Crystal	Symmetry	System	Functional	Remark	Result
alpha-quartz GeO2	-	Ga-on-Ge substitution, growth conditions chosen to minimise the dopant's formation energy, chemical potentials of -3.61 eV (Ga) and -3.08 eV (Ge) referenced to the elements	r2SCAN with HSE06 band edges + a polaron self-interaction correction	not checked against measurements	formation energy (charge 0, Fermi level at VBM) 2.20 eV
gaseous FeCl2(CO)	-	name: carbonyldichloroiron	binary-encounter-Bethe (BEB) theory on Hartree-Fock orbitals with an ωB97M-V threshold	not checked against measurements; Hartree-Fock's electronic state may differ from DFT's	total ionization cross section at an incident electron energy of 10 eV 0.0147 Å²; total ionization cross section at an incident electron energy of 12 eV 0.296 Å²; total ionization cross section at an incident electron energy of 15 eV 1.78 Å²; total ionization cross section at an incident electron energy of 20 eV 4.26 Å²; total ionization cross section at an incident electron energy of 30 eV 7.88 Å²; total ionization cross section at an incident electron energy of 50 eV 11.0 Å²
cubic BAs	F-43m, cubic	O interstitial defect, defect conc. 1E20/cm³, charge 0	HSE06 (partly with r2SCAN force constants) + T-matrix and Boltzmann transport	the same calculation in r2SCAN missed its lab check; from a small supercell, whose images affect the defect strongly; rough, as an atom is too loosely held to be harmonic	mean phonon relaxation rate due to defect scattering at 1.5 THz 45 ns⁻¹; mean phonon relaxation rate due to defect scattering at 2 THz 0.64 ns⁻¹; mean phonon relaxation rate due to defect scattering at 3 THz 2.2 ns⁻¹; mean phonon relaxation rate due to defect scattering at 4 THz 20 ns⁻¹; mean phonon relaxation rate due to defect scattering at 6 THz 41 ns⁻¹; mean phonon relaxation rate due to defect scattering at 8 THz 34 ns⁻¹
an O vacancy holding one H in amorphous In-Ga oxide (In:Ga = 1:1)	-	charge 0, with H bonded to Ga at 1.58 Å, In at 2.29 Å, and 2.75 Å from the nearest O	r²SCAN	a learned potential made the glass	QB(H) -0.44 e
reaction Ru(C2H5)Cp(CO)2* → Ru(C2H4)Cp(CO)2* + H* on Ru(10-15)	-	-	RPBE//rev-vdW-DF2	this method puts whole depositions too far uphill	ΔEr (each adsorbed species calculated separately) -1.08 eV
InP(100)-(2×2), ending in P dimers with one H each	-	etch step *In + *PH2 + HF(g) → *In-F + PH3(g) (HF turning PH2 into PH3; once the site has reacted with 1 HF), 1.39 nm² cell	HSE06-D3(BJ)//r2SCAN+rVV10	not checked against measurements; a spin crossing wasn't calculated	reaction barrier with respect to the adsorbed reactant 0.58 eV; transition-state energy relative to the separated reactants 0.08 eV
gas-phase reaction SiH3(NEtMe) → SiH2 + HNEtMe	-	-	PBE0-D3(BJ)	not checked against measurements; the saddle lies below the separated products	ΔH‡ (298 K), one step 259.1 kJ/mol; entropy of activation at 298 K and 1 bar (one step) -5 J/(mol K)
monoclinic (P21/c) HfO2 with Pb on 9.38% of the cation sites and compensating vacancies on 4.69% of the O sites	-	stress-free, one quasi-random Hf29Pb3O61 cell	r²SCAN	not checked against measurements	shortest pseudocubic lattice parameter 5.086 Å; intermediate edge length of the pseudocubic cell 5.230 Å; max(apc, bpc, cpc) 5.312 Å
elementary step *Ti(NH2)Br → *Ti(HBr)(NH) on the N/Ti-terminated (100) surface of TiN	-	-	RPBE//rev-vdW-DF2	this method puts whole depositions too far uphill	ΔEr (each adsorbed species calculated separately) 2.76 eV
gas-phase dissociative electron attachment e⁻ + SiH(OMe)3 → SiH(OMe)2 + OCH3⁻	-	-	r2SCAN-D4//ωB97X-D3(BJ)	not checked against measurements	thermochemical onset at 0 K 3.47 eV
SiCl2F2 on the Si-terminated (110) surface of Mo5Si3	-	-	r2SCAN+rVV10//rev-vdW-DF2	the same calculation in rev-vdW-DF2 missed its lab check	E_ads (negative if bound) -0.37 eV; formation energy (gas-phase reference states: HF, SiH4, HCl, H2) -4.79 eV
the gas-phase dissociation ReO3(OMe)⁻ → ReO2(OMe)⁻ + O	-	-	ωB97M-V//ωB97X-D3(BJ)	not checked against measurements	0 K dissociation energy 5.46 eV
neutral H atom interacting with a neutral S atom in vacuum	-	interaction energy as a fraction of the bare internuclear repulsion, lowest state identified	scalar-relativistic r2SCAN	not checked against measurements	φ(r = 0.6 Å) 0.0872; φ(r = 0.7 Å) 0.0531; φ(r = 0.8 Å) 0.0276; φ(r = 0.9 Å) 0.00922; φ(r = 1 Å) -0.00372; φ(r = 1.1 Å) -0.0125
non-crystalline Si4O5N2	-	reaction Si-N + H2O → Si-OH + H-N of one molecule with one Si-N bond, at one 1.84 Å bond picked for a low transition state and for a low product, with the attacked Si bonded to 3 O and 1 N, and the leaving N to 3 Si at angles of 110° and 142° to the bond	rev-vdW-DF2 on r2SCAN+rVV10 geometries	barely checked against measurements; a learned potential made the glass; probably about 0.2 eV too low, to judge by coupled cluster on molecules	ETS (vs. free gas + empty glass) 0.20 eV; ΔE‡ relative to the molecule's lowest minimum beside the bond 0.27 eV
N on O's site in amorphous InGaZnO4 (cooled at 3 K/ps)	-	at an O site originally bonded to Zn at 1.99 Å, In at 2.03 Å, In at 2.05 Å	HSE	a learned potential made the glass; not checked against measurements, and a related check on crystals missed; a single hole may be bound too weakly; one site in one model	donor level (+1/0) below Ec 1.12 eV; acceptor level (0/-1) below Ec 0.84 eV; donor level (+1/0) above Ev 1.61 eV; acceptor level (0/-1) above Ev 1.89 eV
zincblende GeSi	F-43m, cubic	Bi-on-Si substitution, growth conditions chosen to minimise the dopant's formation energy, chemical potentials of 0 eV (Bi) and 0 eV (Si) referenced to the elements	r2SCAN with HSE06 band edges	not checked against measurements	formation energy (charge +1, Fermi level at VBM) 0.78 eV; formation energy (charge -1, Fermi level at VBM) 2.94 eV; formation energy (EF = Eg/2) 1.32 eV
reaction Rh(CH2CHCHCH2)(Cp)* + O* → Rh(CH2CHCCH2)(Cp)* + OH* on Rh(211)	-	-	RPBE//rev-vdW-DF2	this method puts whole depositions too far uphill	ΔEr (each adsorbed species calculated separately) -0.84 eV
monoclinic HfO2	P2_1/c, monoclinic	F–H defect pair (F_O–H_i), O sublattice position coordinated by 3 Hf atoms, mean separation 2.08 Å, total spin magnetization 1 μB (charge state +1), 0 μB (charge state 0), metastable state of the +1 defect	HSE	one charge is never the lowest (negative U); one vibration describes it poorly; such barriers missed their lab check, and real ones can be far lower	height of the crossing point above the initial-state minimum in the configuration coordinate diagram, electron capture at q = +1 0.24 eV; Marcus-theory energy barrier to electron capture, initial charge +1 0.30 eV
aqueous conversion of [Hf(O2)(OH)3(H2O)2]⁻ (distorted pentagonal bipyramidal, singlet, ligand bound by 2 O) to [Hf(O2)(OH)3(H2O)]⁻ (trigonal prismatic, singlet, ligand bound by 2 O)	-	balanced by liquid water; ligand, in any protonation state: peroxide	ωB97M-V/SMD//B3LYP-D4 with no outer waters	not checked against measurements	standard Gibbs free energy change at 25 °C 5.9 kJ/mol
alpha-quartz SiO2	P3_221, trigonal	C–Cu defect pair (C_Si–Cu_i), charge +1, C2 symmetry, local vibrational mode: the 2nd highest of 4, in a phonon gap	PBEsol at r2SCAN's lattice	its lab check passed, but had no case like this; the structure may be metastable in r2SCAN	harmonic vibrational frequency 963 cm⁻¹
4H-SiC(0001) with single-bilayer steps and hydrogen passivation everywhere but the reaction site	-	reaction C2H4(g) → C2H4* (addition to dangling bonds; one C atom bonds to the bare site) at a bare C atom at a step's edge, H on an adjacent C, 2.62 nm² surface cell	r2SCAN+rVV10	-	d_C-C (new bond, final state) 1.60 Å
dissociation of adsorbed CH3CHCH2 into adsorbed CH3CHCH and H on the Al/Rh-terminated RhAl(110) surface	-	-	rev-vdW-DF2	this method missed its lab check	activation energy from the adsorbed reactant 0.61 eV; TS energy vs. gas-phase reactant -0.42 eV
La3Se4	I-43d, cubic	DFT-r2SCAN optimised crystal structure	r2SCAN + Boltzmann transport with a constant relaxation time	this method missed its lab check on Hall coefficients for a constant mean free path; without dispersion, so weakly bound layers or chains may lie too far apart	weak-field ordinary Hall coefficient at 295 K -12.6 ×10⁻¹⁰ m³/C
amorphous In-Zn oxide (In:Zn = 1:1)	-	In atom (neighbours O at 2.04, 2.09, 2.31 and 2.37 Å; H at 1.70 Å; nearest metal Zn at 3.14 Å; 1.7 Å from the defect) at an O vacancy holding one H (charge -1; as H on metal; the missing O was bonded to 4 In; nearest metals In at 1.9 Å, In at 2.1 Å, In at 2.3 Å, In at 2.6 Å and Zn at 3.1 Å)	r2SCAN ΔSCF	not checked against measurements; a learned potential made the glass; it may ionize in a larger cell; metals trap two of the electrons, and in HSE06 such forms are almost never as stable as charge +1; without the cell's charged background, about 0.2 eV higher per unit of positive charge	In 3d core-level binding energy shift relative to the In average in the defect-free film -0.28 eV